Within PBEsol on rescaled r2SCAN geometries, one additional B atom incorporated in an amorphous Ta₃₆Si₁₄N₅₀ matrix (in one cell, at the most stable site, with nearby atoms Ta 2.15, Ta 2.16, Ta 2.17, Ta 2.17, Ta 2.21, Ta 2.22 Å away, without zero-point energy) (remark: not checked against measurements; the glass itself settled at a site, which makes this unsure; a most stable site has a host atom moved to another place, and a lower one may have been missed; a learned potential made the glass) is found to have a solution energy per solute atom at the energetically preferred site, with respect to α-rhombohedral boron of -0.55 eV. an extra F atom in amorphous Al60Ti40 (in one cell, at the most stable site, with nearby atoms Ti 2.00, Ti 2.03, Ti 2.06, Ti 2.08 Å away, without zero-point energy) was studied in PBEsol on rescaled r2SCAN geometries (remark: not checked against measurements; a learned potential made the glass), where its solution energy Es per dissolved atom at the energetically preferred site, from F₂ gas equals -3.53 eV.